First-principles data

DFT-PBEsol predicts that Ti2FeIr2PdAl2 (space group P-4m2) (+1% biaxial strain in the (001) plane) (remark: without LO-TO splitting) has a highest phonon wavenumber at q = 0 (without LO–TO splitting) of 350 1/cm. DFT-PBEsol predicts that MgAuAl4 (space group C2/m) has a density of states within about 0.2 eV of the Fermi energy of 0.365 states/eV per atom, a Hill shear modulus of 19.44 GPa, an aggregate Young's modulus Y (VRH) of 54.17 GPa, a ν_H of 0.393, a longitudinal sound velocity v_l (polycrystalline) of 4.519 km/s and a speed of sound (shear waves, polycrystal) of 1.895 km/s. DFT-r2SCAN predicts that LiTlRuH6 (space group P312) has a hole eff. mass (directional harmonic avg.) of 0.474 m0. DFT-r2SCAN gives W5Mo (space group P4/mmm) (in the unit cell of Nb5Mo) a wavenumber of the lowest-lying optical phonon at the Brillouin zone centre (negative if imaginary) of 80.56 1/cm. DFT-PBEsol gives InAsO4 (space group I41/amd) an electron effective mass of 0.23 m0. DFT-PBEsol gives In2BP3 (space group I-4m2) (-2.4% biaxial strain in the (001) plane) a strain perpendicular to the (001) plane of 1.965 %. DFT (LDA) gives B6P (space group R-3m) (under 10 GPa) a volume per atom of 8.2 Å3/atom. LDA+SOC predicts that BaCaAg2As2 (space group P-3m1) ((11-20) biaxial strain, ε = +1%) has a volume per atom of 23.3 Å3/atom. DFT-PBEsol predicts that zinc-blende ZnSe (space group F-43m) (+2.25% uniaxial strain along [110], other dimensions held) (remark: doubtful) has a static relative permittivity of 10.7. Experimentally, unstrained ZnSe (zincblende, F-43m) has a static permittivity of 9.2. DFT-PBEsol predicts that Zr2NbB6 (space group P6/mmm) has a volume per atom of 9.7 Å3/atom. DFT-PBEsol predicts that Si3GeSn2 (space group I-4m2) ((001) biaxial strain, ε = +1%) has a volume per atom of 25.3 Å3/atom. DFT-PBEsol gives AgCd2GaTe4 (space group I-42m) ((001) biaxial strain, ε = +1%) a calculated band gap of 0.40 eV.